DFT results

PBE gives a slab model of the (100) surface of Pt3Au2Cu (roughly 9 angstroms thick, using the ordered phase's crystallographic axes, outermost gold atoms replaced by indium) an E_vac − EF of 4.5 eV. PBE+D3(BJ) gives a nanosheet of VSSe (P63mc) (1-layer) (remark: doubtful) an E_vac − EF of 5.8 eV. PBEsol predicts that CsRb(110) surface (Pm-3m) (film thickness 20.3 Å) has an E_vac − EF of 2.2 eV. PBEsol gives Ti5NbN6(100) surface (C2/m) (film thickness 13.5 Å) an E_vac − EF of 3.4 eV. LDA gives Fe3Ge(111) surface (Pm-3m) (film thickness 4.1 Å) an E_vac − EF of 4.6 eV. LDA gives tetragonal LaC2(110) surface (I4/mmm) (film thickness 8.4 Å) an E_vac − EF of 2.9 eV. optB88-vdW predicts that a sheet of Sn2RhVTe6 has an E_vac − EF of 5.0 eV. LDA gives a nanosheet of C (remark: doubtful) an E_vac − EF of 4.5 eV. r2SCAN gives a neutral Te-on-Bi antisite defect in a sheet of Bi2Te2S (35-site supercell) (remark: doubtful) an E_vac − EF of 4.2 eV. LDA predicts that the (0001) facet of tistarite (Ti2O3) (film thickness 4.7 Å) has an E_vac − EF of 3.6 eV. As measured, Ti2O3 (R-3c) has a work function of 3.9 eV (single crystal, (10-12) face, UHV cleaved). r2SCAN gives TiTaRe2(110) surface (Fm-3m) (film thickness 8.9 Å) an E_vac − EF of 4.7 eV. PBEsol predicts that Ni2AuAlSb2(11-20) surface (R3m) (film thickness 4.2 Å) has an E_vac − EF of 4.7 eV.